Simulation summary

Compound	Symmetry	System	observed	Theory	Remark	Total magnetic moment per atom [μ_B/atom]
Pt4Ni	I4/mmm	-	-	DFT-LDA	doubtful	0.1
Fe4Pd4Pt5	I4/m	-	-	GGA-PBEsol	-	1.2
NpGa3	P4/mmm	under uniaxial strain of +2.25% in the [110] direction, other dimensions fixed	-	PBEsol+SOC	not the ground state	0.0
ScMnGe	P4/nmm	-	-	HSE	-	1.2
UPd5Al2	I4/mmm	-	-	r²SCAN	-	0.3
Ba2MnP2O8	C2/m	-0.8% biaxial strain in the (001) plane	-	r²SCAN	-	0.4
D019 Fe3Ga	-	uud spin arrangement	-	LDA (VWN)	doubtful: the run may have ended in a false, metastable or unconverged electronic or spin state	0.3
TiVS4	P-3m1	-	-	MS-B86bl	-	0.2
NbCrTi4Si2C8	Pm	-	-	r²SCAN	-	0.2
GeMn2F6	P-31m	-	-	r²SCAN	-	1.1
PtNiF2	R-3m	+1.2% equibiaxial strain in (0001)	-	rev-vdW-DF2	-	0.5
Heusler MnCo2Si	Fm-3m	+1.2% biaxial strain in the (001) plane	unstrained MnCo2Si (L2_1 Heusler, Fm-3m): saturation moment per atom 1.23 μB	DFT-LDA	-	1.2
NiS2O7	P-1	-	-	AM05	-	0.2
Fe3Co4Mn3	P3m1	constrained to the Fe3Co4Pd3 lattice	-	optB86b-vdW	-	2.4
ordered MnAl0.5Ga0.5	P4/mmm	-	-	GGA-PBEsol	-	1.2
RuCo3Ag	R3m	at 8 GPa	-	DFT-LDA	-	0.9